Simulation summary

* interstitial H near the interface of nitrided SiO2 on 4H-SiC(11-20), 0.2 Å into the 4H-SiC from interface 1, bonded to 1 N at charge +1, bonded to 1 Si at charge -1: HISS (remark: one site in one model; a metastable level in HSE06; the same calculation in HSE06 missed its lab check) thermodynamic transition level ε(0/-1) relative to the 4H-SiC valence band maximum 1.55 eV